First-principles data

We ran HISS on rhombohedral intermetallic MgNi4Ga3 (R-3m) and found that its electronic DOS in a window of about ±0.2 eV centered on the Fermi energy is 0.255 states/eV per atom.
We ran DFT (LDA) on the (100) surface of Y3GeTe2 (Immm) (6.3 Å film) and found that its electronic DOS in a window of about ±0.2 eV centered on the Fermi energy is 0.780 states/eV per atom.
When the tetragonal yttrium rhodium arsenide YRh2As2 (100) surface (P4/nmm) (6.2 Å film) is calculated with hybrid DFT (HSE06), the electronic DOS in a window of about ±0.2 eV centered on the Fermi energy is 0.444 states/eV per atom.
When the trigonal intermetallic CoNiCu4 (11-20) surface (P3m1) (6.2 Å film) is calculated with hybrid DFT (HSE06), the electronic DOS in a window of about ±0.2 eV centered on the Fermi energy is 0.201 states/eV per atom, the spin polarisation in the vicinity of the Fermi level is -9.09 % and the maximum atom-resolved spin moment is 2.249 μB.
When the hexagonal Ti3Ni3GeSi2 (10-10) surface (P-62m) (10.5 Å film) is calculated with DFT (r2SCAN), the electronic DOS in a window of about ±0.2 eV centered on the Fermi energy is 0.645 states/eV per atom.
We ran hybrid DFT (HSE06) on the (100) surface of CaPd2Zn2 (I4/mmm) (8.2 Å film) and found that its electronic DOS in a window of about ±0.2 eV centered on the Fermi energy is 0.290 states/eV per atom.
We ran DFT (r2SCAN) on the tetragonal yttrium ruthenium phosphide YRu4P2 (001) surface (P42/mnm) (9.4 Å film) and found that its electronic DOS in a window of about ±0.2 eV centered on the Fermi energy is 0.978 states/eV per atom.
We ran r2SCAN+D3(BJ)-ATM on tetragonal intermetallic Hf3Pd5 (P4/mmm) and found that its electronic DOS in a window of about ±0.2 eV centered on the Fermi energy is 0.468 states/eV per atom.
When the (10-10) surface of CaMgPt2Al2 (P-3m1) (15.2 Å film) is calculated with DFT (r2SCAN) (remark: doubtful), the electronic DOS in a window of about ±0.2 eV centered on the Fermi energy is 0.433 states/eV per atom.
We ran MGGAC on the orthorhombic intermetallic Pd3Ag2Sn (010) surface (Cmmm) (6.1 Å film) and found that its electronic DOS in a window of about ±0.2 eV centered on the Fermi energy is 0.278 states/eV per atom.
We ran hybrid DFT (HSE06) on the (10-10) surface of MgLaZn (P-62m) (6.4 Å film) (remark: doubtful) and found that its electronic DOS in a window of about ±0.2 eV centered on the Fermi energy is 0.837 states/eV per atom.
When the rhombohedral zirconium zinc nitride Zr2ZnN (11-20) surface (R-3m) (8.1 Å film) is calculated with r2SCAN+SOC, the electronic DOS in a window of about ±0.2 eV centered on the Fermi energy is 0.572 states/eV per atom.
When the (110) surface of FePt4 (I4/m) (8.7 Å film) is calculated with hybrid DFT (HSE06), the electronic DOS in a window of about ±0.2 eV centered on the Fermi energy is 0.433 states/eV per atom, the spin polarisation in the vicinity of the Fermi level is -47.12 % and the maximum atom-resolved spin moment is 3.787 μB.
We ran HSE12 on the hexagonal intermetallic HfCuZn (10-10) surface (P-62m) (11.7 Å film) and found that its electronic DOS in a window of about ±0.2 eV centered on the Fermi energy is 0.458 states/eV per atom.
When Ba2TaS2Se2 (I4/mmm) is calculated with hybrid DFT (HSE06), the electronic DOS in a window of about ±0.2 eV centered on the Fermi energy is 0.443 states/eV per atom.
We ran DFT (PBEsol) on the tetragonal intermetallic Ta5W4Mo (101) surface (P4/mmm) (12.6 Å film) and found that its electronic DOS in a window of about ±0.2 eV centered on the Fermi energy is 0.721 states/eV per atom.
We ran DFT (PBEsol) on the (11-20) surface of Y2SbTe (R-3m) (4.3 Å film) and found that its electronic DOS in a window of about ±0.2 eV centered on the Fermi energy is 0.704 states/eV per atom.
When trigonal intermetallic AuSnBi (P3m1) is calculated with hybrid DFT (HSE06), the electronic DOS in a window of about ±0.2 eV centered on the Fermi energy is 0.395 states/eV per atom and the mean carrier speed at the Fermi energy is 12.53 10⁵ m/s.
When the (010) facet of monoclinic strontium mononitride (SrN) (C2/m) (9.3 Å film) is calculated with hybrid DFT (HSE06), the electronic DOS in a window of about ±0.2 eV centered on the Fermi energy is 0.355 states/eV per atom.
We ran DFT (PBEsol) on monoclinic intermetallic Sr2Ag2In (C2/c) and found that its electronic DOS in a window of about ±0.2 eV centered on the Fermi energy is 0.618 states/eV per atom.
We ran DFT (r2SCAN) on the orthorhombic intermetallic MgScPt (001) surface (Pnma) (12.4 Å film) and found that its electronic DOS in a window of about ±0.2 eV centered on the Fermi energy is 0.598 states/eV per atom.
We ran DFT (PBEsol) on a (11-20) surface slab of yttrium copper arsenide Y2CuAs2 (about 8 Å thick (on the ordered crystal's own axes)) and found that its electronic DOS in a window of about ±0.2 eV centered on the Fermi energy is 0.569 states/eV per atom.
When an isolated sheet of monoclinic zirconium niobium selenide ZrNbSe4 (P2/m) (2 layers) is calculated with rVV10, the electronic DOS in a window of about ±0.2 eV centered on the Fermi energy is 0.487 states/eV per atom.
We ran DFT (PBEsol) on the tetragonal intermetallic Hf5Co4Zn (110) surface (P4/mmm) (8.9 Å film) and found that its electronic DOS in a window of about ±0.2 eV centered on the Fermi energy is 0.769 states/eV per atom, its spin polarisation in the vicinity of the Fermi level is 5.62 % and its maximum atom-resolved spin moment is 0.470 μB.
When the tetragonal intermetallic SrCo2Ga2 (100) surface (P4/nmm) (6.2 Å film) is calculated with DFT (r2SCAN), the electronic DOS in a window of about ±0.2 eV centered on the Fermi energy is 0.553 states/eV per atom, the spin polarisation in the vicinity of the Fermi level is -21.13 % and the maximum atom-resolved spin moment is 1.618 μB.
We ran DFT (PBEsol) on a (100) surface slab of scandium titanium arsenide Sc4TiAs5 (about 8 Å thick ({310} on the underlying cubic axes), with Mg for the outermost Sc) and found that its electronic DOS in a window of about ±0.2 eV centered on the Fermi energy is 0.168 states/eV per atom.
We ran DFT (PBEsol) on the orthorhombic Cu2SiSe3 (010) surface (Imm2) (11.5 Å film) and found that its electronic DOS in a window of about ±0.2 eV centered on the Fermi energy is 0.082 states/eV per atom.
When the tetragonal intermetallic ScPtPdZn (100) surface (I-4m2) (6.1 Å film) is calculated with DFT (PBEsol), the electronic DOS in a window of about ±0.2 eV centered on the Fermi energy is 0.630 states/eV per atom.
When the tetragonal strontium gallium nitride SrGaN (110) surface (P4/nmm) (10.7 Å film) is calculated with vdW-DF2, the electronic DOS in a window of about ±0.2 eV centered on the Fermi energy is 0.208 states/eV per atom.
When the (110) surface of Mg4HfAg5 (P4/mmm) (9.0 Å film) is calculated with HISS, the electronic DOS in a window of about ±0.2 eV centered on the Fermi energy is 0.477 states/eV per atom.
When the monoclinic vanadium nickel germanide VNiGe (110) surface (P21/m) (11.3 Å film) is calculated with DFT (PBEsol), the electronic DOS in a window of about ±0.2 eV centered on the Fermi energy is 0.871 states/eV per atom.
When the orthorhombic rhodium zinc boride Rh2ZnB (110) surface (Cmcm) (5.6 Å film) is calculated with DFT (PBEsol), the electronic DOS in a window of about ±0.2 eV centered on the Fermi energy is 0.517 states/eV per atom.